First-principles data

At the PBEsol on HSE06 geometries level, Ge on Al's site next to Zn on Al's site in wurtzite AlN (P63mc) (charge +1, spin 1/2, about C1 symmetry, nucleus: Al with 4 N at 1.87 to 1.90 Å, 1.9 Å from the atom with the most spin, the lower in isotropic coupling's size of 2 such) (remark: the isotropic part lacks core polarization) shows an isotropic ²⁷Al hyperfine coupling a of -15.1 MHz and an axial ²⁷Al hyperfine coupling b (A∥ = a + 2b) of 0.53 MHz.

According to r2SCAN on HSE06 geometries, the carbon–zinc complex (C_O–Zn_Al) in sapphire (alumina) (charge 0, spin 1/2, about C1 symmetry, nucleus: Al with 5 O at 1.80 to 2.03 Å and 1 C at 2.00 Å, 2.0 Å from the atom with the most spin) (remark: this charge is never the stable one; the isotropic part lacks core polarization) has an isotropic ²⁷Al hyperfine coupling a of 16.5 MHz and an axial ²⁷Al hyperfine coupling b (A∥ = a + 2b) of 5.35 MHz.